DFT (r2SCAN) run on Zr3RhIr2Zn3 (space group P-62m, hexagonal) finished: Zr 4d partial density of states at the Fermi level per eV per Zr atom = 1.22, Rh 4d partial density of states at the Fermi level per eV per Rh atom = 0.54, Ir 5d partial density of states at the Fermi level per eV per Ir atom = 0.49, Zn 3d partial density of states at the Fermi level per eV per Zn atom = 0.017